A neutral Si vacancy (next to 3 Ge and 1 Si) in GeSi3 in R-3m (32-atom cell, Ge-rich) was studied in GGA-PBE, where its formation energy E$_f$ equals 2.40 eV.
ordered W$_{0.5}$Mo$_{0.5}$O$_3$ in Pm was studied in r2SCAN+rVV10 (remark: doubtful), where its effective mass of electrons equals 0.77 m₀.
Within GGA-PBEsol, Y$_2$SiGeO$_7$ in Cm is found to have a mean atomic volume of 13.5 Å3/atom.
ordered In$_{0.4}$Ga$_{0.4}$Al$_{0.2}$As$_{0.6}$P$_{0.4}$ in Cm was studied in SevenNet-l3i5 (machine-learned potential), where its E$_{form}$ equals -0.35 eV atom⁻¹.